Within HSE06+D3(BJ), a sheet of TaMo3S4Se4 (space group Pm) (1L nanosheet) (remark: doubtful: it includes the strain energy of another functional's geometry) is found to have a formation energy of -0.79 eV atom⁻¹. Aluminum-site gallium (GaAl) in Ca3Al2P4 (calcium aluminum phosphide) (space group C2/c) (1-in-8 replacement) was studied in r²SCAN+rVV10 (remark: doubtful: it includes the strain energy of another functional's geometry), where its substitutional energy equals 0.64 eV. Within HSE06+D3(BJ), sulfur-site chlorine (ClS) (site 5 of 7) in TaW3S7Se (space group Pm) (1-in-28 replacement) is found to have a density of states within about 0.4 eV of the Fermi energy of 0.147 states/eV per atom. Within DFT (r2SCAN), a neutral silicon-on-germanium antisite defect (SiGe) (site 2 of 5) in ordered Si0.5Ge2.5N4 (space group Pm) (28-atom cell, chemical potentials of the pure elements) is found to have a formation energy of -2.61 eV. Within DFT (PBEsol), aluminum-site silicon (SiAl) (next to 4 Sb) in Ga4Al2P3Sb3 (space group Cm) (16.7% Si-doped) is found to have a theoretical largest gap near EF of 0.499 eV and a theoretical energy gap between occupied and unoccupied states of 0.000 eV. Within HSE12, the (100) surface plane of SrInP (strontium indium phosphide) (space group P4/nmm) (10.7-Å-thick slab) (remark: doubtful) is found to have a work function of 3.65 eV. Ti6V6Mn2Cu intermetallic (space group Fmmm) was studied in PET-OMat-S (machine-learned potential), where its aggregate shear-wave velocity VS equals 2.425 km s⁻¹ and its θD from the mean sound velocity equals 336.6 K. A neutral vacancy on the selenium sublattice (VSe) (site 4 of 4) in NaCr5Se8 (sodium chromium selenide) (space group C2/m) (supercell size: 28 atoms) was studied in DFT-LDA, where its total magnetic moment per cell equals 32 μ_B and its largest single-site spin moment (m_max) equals 3.870 μ_B. The (101) surface of TaSn2 (space group I4/mcm) (4.3 Å film) was studied in hybrid DFT (HSE06) (remark: doubtful: it includes the strain energy of another functional's geometry), where its surface energy σ equals 1.01 J m⁻². Within SOGGA11, Zn2SnSe3S (space group Cm) is found to have a theoretical VBM–CBM gap of 1.26 eV. The (110) surface of TiPtO4 (space group I41md) (13.8 Å film) was studied in r²SCAN+D3(BJ), where its surface energy σ equals 1.85 J m⁻². Within DFT (r2SCAN), Au9Cu intermetallic (space group P2/m) is found to have a density of states within about 0.4 eV of the Fermi energy of 0.259 states/eV per atom. Within hybrid DFT (HSE06), selenium-site bromine (BrSe) (next to 2 Hf and 1 Te) in a sheet of HfTeSe4 (1-in-24 replacement) (remark: doubtful: it includes the strain energy of another functional's geometry) is found to have a substitutional energy of 0.31 eV. Within hybrid DFT (HSE06), Al4N3P (space group Pm) is found to have a cell length a of 5.286 angstrom, a length of lattice vector b of 3.273 angstrom and a unit-cell edge length c of 5.749 angstrom. Hf6CoSe2 (hafnium cobalt selenide) (space group P31m) was studied in DFT-LDA, where its density of states within about 0.4 eV of the Fermi energy equals 0.637 states/eV per atom. Within DFT-LDA, the (110) surface plane of BaSiF6 (barium hexafluorosilicate) (space group Fm-3m) (12.1-Å-thick slab) is found to have an ionization potential (IP) of 7.71 eV. Within DFT (r2SCAN), Cd substituting for Ag in AgNO3 (space group R-3c) (1 in 6) is found to have a theoretical largest gap near EF of 1.952 eV and a theoretical energy gap between occupied and unoccupied states of 0.000 eV. PtPd4Ni4 (space group I4/mmm) was studied in EAM (force field), where its GH equals 52.61 GPa, its Young's modulus E in the Hill approximation equals 143.3 GPa, its C11 equals 259.7 GPa, its C12 equals 107.5 GPa, its C13 equals 154.8 GPa and its C33 equals 204.8 GPa. Hf4ZrS10 (space group C2/m) was studied in HSE06+D3, where its cell volume per atom equals 22.8 Å^3/atom. Within DFT (r2SCAN), the (010) surface plane of Sr2N2F (space group C2/c) (4.2-Å-thick slab) is found to have a work function of 2.09 eV. Heusler HfPd2Sn was studied in DFT (PBEsol), where its formation energy equals -0.74 eV atom⁻¹. Within DFT (r2SCAN), a neutral vacancy on the bromine sublattice (VBr) in RbMnCl2Br (space group I4/mcm) (supercell size: 30 atoms) (remark: doubtful) is found to have a total magnetic moment per cell of 0.001 μ_B and a largest single-site spin moment (m_max) of 4.392 μ_B. Within r²SCAN+SOC, the (010) surface plane of ZrTi5C6 (zirconium titanium carbide) (space group C2/m) (9.3-Å-thick slab) is found to have a density of states within about 0.2 eV of the Fermi energy of 0.303 states/eV per atom. A neutral nickel-on-platinum antisite defect (NiPt) in PtNi5Al6 intermetallic (space group P4/mmm) (supercell size: 48 atoms) was studied in DFT (r2SCAN), where its density of states within about 0.4 eV of the Fermi energy equals 0.412 states/eV per atom.